First-principles data

1. Mo5Si3 (I4/mcm), V_{Si} defect: DFT-PBEsol (remark: the same calculation in r2SCAN missed its lab check on diffusion in compounds; a lower path may exist) E_m in the basal plane 5.73 eV, activation energy for diffusion in the basal plane (formation + migration), stoichiometric crystal at 300 °C 7.41 eV
2. diffusion of the W vacancy along the coincidence interface of tetragonal WSi2(110) with N-terminated TiN(111), matched at 4:9 surface cells, rotated by 0.2°, TiN strained by 1.2% and 0.4%: DFT-PBEsol (remark: the same calculation in r2SCAN missed its lab check; an idealized interface) migration barrier along [-111] 4.04 eV, in-plane migration barrier perpendicular to [-111] 6.31 eV, minimum migration barrier over directions, relative to the bulk value -1.98 eV, migration barrier in the easiest direction minus the bulk's, plus the segregation energy -4.27 eV
3. wurtzite AlN (P6_3mc), diffusion of interstitial Si, path: the lowest for long-range travel within one plane, charge +4: DFT-PBEsol (remark: depends on the cell's size; not checked against measurements) migration energy ΔE_m 2.81 eV
4. NbN (P-6m2), Co diffusion by exchange with a vacancy, on N's site, paired with a vacancy of N: optB86b-vdW on r²SCAN geometries (remark: not checked against measurements; a lower path may be missing; activation energies built on it missed their lab check) migration barrier within the (001) plane 2.93 eV, highest saddle-point energy for solute jumps, relative to the most stable solute–vacancy pair 0.40 eV
5. OsSi (Pm-3m), V_Os-V_Si divacancy: DFT-r2SCAN (remark: this method missed its lab check on diffusion in compounds; a lower path may exist; uses lower magnetic states in which it wasn't relaxed) migration energy ΔE_m 2.70 eV, diffusion activation energy Q, E_f + E_m, stoichiometric composition at 300 °C 4.71 eV
6. HfB2 (P6/mmm), Ru migration by the vacancy mechanism, on Hf's site, paired with a vacancy of Hf: optB86b-vdW on r²SCAN geometries (remark: not checked against measurements; a lower path may be missing; activation energies built on it missed their lab check) migration barrier within the (001) plane 5.44 eV, highest saddle-point energy for solute jumps, relative to the most stable solute–vacancy pair 4.06 eV
7. MoC (P-6m2), Al migration by the vacancy mechanism, on C's site, paired with a vacancy of C: DFT-r2SCAN (remark: not checked against measurements; an upper bound; activation energies built on it missed their lab check) migration barrier within the (001) plane 2.39 eV, upper bound on the barrier to 3D long-range migration, E_m 4.68 eV, highest saddle-point energy for solute jumps, relative to the most stable solute–vacancy pair 0.88 eV
8. Al adatom on Al-terminated Cmmm Al2Ti(001), ideal cut, lowest-energy termination, with the a axis shorter than b: DFT-PBEsol (remark: the same calculation in r2SCAN missed its lab check on pure metals' adatoms; this ideal face wouldn't be stable in equilibrium) migration barrier along [100] 0.60 eV, transition-state energy above the lowest-lying metastable state on the migration path along [100] 0.17 eV, migration barrier perpendicular to [100] 0.95 eV
9. the Si adatom on Si-terminated B20 RhSi(110), ideal cut, lowest-energy termination: DFT-PBEsol (remark: the same calculation in r2SCAN missed its lab check on pure metals' adatoms) migration barrier along [001] 0.70 eV, diffusion activation energy Q = E_f + E_m along [001], stoichiometric crystal at 300 °C 1.49 eV, migration barrier perpendicular to [001] 0.89 eV, diffusion activation energy normal to [001], including the defect formation energy, for the stoichiometric crystal at 300 °C 1.69 eV
10. HfO2 (Pca21), N migration by the vacancy mechanism, path: the lowest for long-range travel along one line, on O's site, paired with a vacancy of O, charge -1: DFT-HSE06 (remark: a change of spin could lower the barrier; not checked against measurements) migration energy ΔE_m 2.83 eV
11. Zr4Al3 (P6/mmm), V_{Al} defect: DFT-PBEsol (remark: the same calculation in r2SCAN missed its lab check on diffusion in compounds; a lower path may exist) c-axis migration barrier 6.29 eV, defect formation energy plus migration barrier along the c axis, stoichiometric crystal at 300 °C 8.34 eV
12. TaC (Fm-3m), Si diffusion by exchange with a vacancy, on Ta's site, paired with a vacancy of Ta: PBEsol on r²SCAN geometries (remark: not checked against measurements; a saddle isn't fully relaxed; activation energies built on it missed their lab check) barrier to long-range 3D migration 4.72 eV, highest saddle-point energy for solute jumps, relative to the most stable solute–vacancy pair 1.61 eV
13. β-Ga2O3 (C2/m), Al migration by the interstitial mechanism, path: the lowest for long-range travel along one line, charge +3: DFT-HSE06 (remark: not checked against measurements) migration energy ΔE_m 0.81 eV
14. diffusion of the Sc self-interstitial along the Σ5 (310)[001] symmetric tilt grain boundary in L12 Al3Sc: DFT-PBEsol (remark: not checked against measurements; the defect's lowest form includes an antisite, and might come apart; a path might leave an antisite behind) migration barrier along [001] 1.79 eV, migration barrier along [1-30] 3.11 eV, minimum migration barrier over directions, relative to the bulk value 0.98 eV, migration barrier in the easiest direction minus the bulk's, plus the segregation energy -2.49 eV
15. the Zr adatom on Al-terminated D023 Al3Zr(001), ideal cut, lowest-energy termination: DFT-r2SCAN (remark: this method missed its lab check on pure metals' adatoms; its lowest form is Zr on Al's site plus Al adatom; uses lower magnetic states in which it wasn't relaxed; this ideal face wouldn't be stable in equilibrium) migration activation energy 2.06 eV, sum of formation and migration energies for diffusion, stoichiometric composition at 300 °C 2.99 eV, saddle-point energy relative to the unreconstructed defect 0.96 eV
16. MoN (Pnma), diffusion of interstitial Si, axes b < c < a: RPBE on r²SCAN geometries (remark: not checked against measurements; the perfect host can distort, which makes this less sure) migration energy along [010] 1.39 eV, migration barrier within the (100) plane 1.43 eV, barrier to long-range 3D migration 2.65 eV, dissolution energy of Si at the rate-limiting saddle point (reference: bulk silicon) 7.52 eV
17. Ti2N (P4_2/mnm), diffusion of interstitial Al: DFT-r2SCAN (remark: not checked against measurements) migration energy along [001] 0.08 eV, barrier to long-range 3D migration 2.27 eV, dissolution energy of Al at the rate-limiting saddle point (reference: bulk aluminum) 4.86 eV
18. NiAl (Pm-3m), Au migration by the vacancy mechanism, on Al's site, paired with a vacancy of Al: optB86b-vdW on r²SCAN geometries (remark: not checked against measurements; activation energies built on it missed their lab check) barrier to long-range 3D migration 2.41 eV, highest saddle-point energy for solute jumps, relative to the most stable solute–vacancy pair 2.41 eV
19. diffusion of the pair of substitutional As and a vacancy on Si sites in bulk diamond-cubic Si, charge 0: DFT-r2SCAN (remark: not checked against measurements) activation barrier for migration 1.14 eV
20. diffusion of the Si vacancy along the coincidence interface of B20 CoSi(001) with two sheets of graphene, matched at 4:15 surface cells, rotated by 15°, graphene strained by 0.8% and -3%: r²SCAN+rVV10 (remark: the same calculation in r2SCAN missed its lab check; an idealized interface; the host has moments that may be an artifact; the defect probably lies lower away from the interface; not relaxed in its magnetic state; the interface was relaxed in a higher electronic state) migration barrier along [100] 1.11 eV, migration barrier along [010] 1.25 eV, minimum migration barrier over directions, relative to the bulk value 0.00 eV, migration barrier in the easiest direction minus the bulk's, plus the segregation energy -0.26 eV
21. C-type Y2O3, diffusion of interstitial Li, path: the lowest for long-range travel, charge +1: DFT-r2SCAN (remark: not checked against measurements) migration energy ΔE_m 0.83 eV, activation volume for migration (positive when the barrier increases with pressure) -2.8 Å³, dE_m/dε for in-plane biaxial strain, (001) plane (ε > 0 in tension) 26 meV/%, minimum strain derivative of the migration barrier over orientations, uniaxial stress along [110] (tensile strain positive) -3 meV/%, highest change in migration barrier per unit tensile strain over all orientations, uniaxial stress along [110] 23 meV/%
22. Ir (Fm-3m), La migration by the vacancy mechanism, on Ir's site, paired with a vacancy of Ir: DFT-r2SCAN (remark: not checked against measurements) barrier to long-range 3D migration 2.59 eV, highest saddle-point energy for solute jumps, relative to the most stable solute–vacancy pair 2.59 eV
23. Ti5Si3 (P6_3/mcm), diffusion of interstitial Sn: PBEsol on r²SCAN geometries (remark: not checked against measurements; a structure wasn't relaxed in its final electronic state) migration energy along [001] 2.87 eV, upper bound on the barrier to 3D long-range migration, E_m 5.67 eV, dissolution energy of Sn at the rate-limiting saddle point (reference: bulk tin) 3.72 eV, energy cost of the true interstitial over the most stable form, where it replaces a host atom on its site 1.18 eV, migration barrier for purely interstitial diffusion, without occupying a host lattice site 1.69 eV
24. single Al adatom on the Ca-terminated (111) surface of C15-Al2Ca, top atoms shifted to the lowest form found in the cut's own cell: DFT-r2SCAN (remark: this method missed its lab check on pure metals' adatoms; uses lower magnetic states in which it wasn't relaxed; this form of the face wouldn't be stable in equilibrium) migration activation energy 0.70 eV, sum of formation and migration energies for diffusion, stoichiometric composition at 300 °C 1.59 eV
25. theta-Al2O3, diffusion of interstitial F, path: the lowest for long-range travel along one line, charge -1: DFT-PBEsol (remark: not checked against measurements) migration energy ΔE_m 0.52 eV, activation volume for migration (positive when the barrier increases with pressure) -2.8 Å³, dE_m/dε for in-plane biaxial strain, (001) plane (ε > 0 in tension) 37 meV/%, change in migration barrier per unit tensile strain, uniaxial stress along [100] 97 meV/%
26. NbC (Fm-3m), Co diffusion by exchange with a vacancy, on Nb's site, paired with a vacancy of Nb: RPBE on r²SCAN geometries (remark: not checked against measurements; the ideal crystal is unstable in this method; a lower path may be missing; activation energies built on it missed their lab check) barrier to long-range 3D migration 3.56 eV, highest saddle-point energy for solute jumps, relative to the most stable solute–vacancy pair 1.00 eV
27. W5Si3 (I4/mcm), Si on W's site paired with one W vacancy: DFT-r2SCAN (remark: this method missed its lab check on diffusion in compounds; a lower path may exist) E_m in the basal plane 4.03 eV, activation energy for diffusion in the basal plane (formation + migration), stoichiometric crystal at 300 °C 6.69 eV, in-plane (basal) migration barrier E_m (reference: lowest metastable intermediate on the path) 3.89 eV, c-axis migration barrier 3.28 eV, defect formation energy plus migration barrier along the c axis, stoichiometric crystal at 300 °C 5.95 eV, c-direction migration barrier E_m (reference: lowest metastable intermediate on the path) 3.15 eV
28. ZrN (Fm-3m), diffusion of interstitial Pt: RPBE on r²SCAN geometries (remark: not checked against measurements) barrier to long-range 3D migration 1.73 eV, dissolution energy of Pt at the rate-limiting saddle point (reference: bulk platinum) 9.58 eV, energy cost of the true interstitial over the most stable form, where it replaces a host atom on its site 1.30 eV, migration barrier for purely interstitial diffusion, without occupying a host lattice site 0.43 eV
29. diffusion of the Si vacancy along the (101) twin boundary in C54 TiSi2, with a the shortest axis and c the longest: DFT-r2SCAN (remark: not checked against measurements) migration barrier along [010] 1.54 eV, migration barrier along [-101] 0.78 eV, minimum migration barrier over directions, relative to the bulk value 0.39 eV, migration barrier in the easiest direction minus the bulk's, plus the segregation energy -1.03 eV
30. NiSi (Pnma), diffusion of interstitial Fe, axes b < a < c: RPBE on r²SCAN geometries (remark: not checked against measurements) migration energy along [010] 2.37 eV, migration barrier within the (100) plane 2.53 eV, barrier to long-range 3D migration 2.93 eV, dissolution energy of Fe at the rate-limiting saddle point (reference: bulk iron) 3.14 eV, energy cost of the true interstitial over the most stable form, where it replaces a host atom on its site 0.82 eV, migration barrier for purely interstitial diffusion, without occupying a host lattice site 2.11 eV
31. RuAl (Pm-3m), Si diffusion by exchange with a vacancy, on Al's site, paired with a vacancy of Al: PBEsol on r²SCAN geometries (remark: not checked against measurements; a structure wasn't relaxed in its final electronic state; an upper bound; activation energies built on it missed their lab check) barrier to long-range 3D migration 3.15 eV, highest saddle-point energy for solute jumps, relative to the most stable solute–vacancy pair 2.83 eV
32. Al5W (P6_322), V_{Al} defect: RPBE (remark: the same calculation in r2SCAN missed its lab check on diffusion in compounds) E_m in the basal plane 0.54 eV, activation energy for diffusion in the basal plane (formation + migration), stoichiometric crystal at 300 °C 1.83 eV, c-axis migration barrier 0.70 eV, defect formation energy plus migration barrier along the c axis, stoichiometric crystal at 300 °C 1.98 eV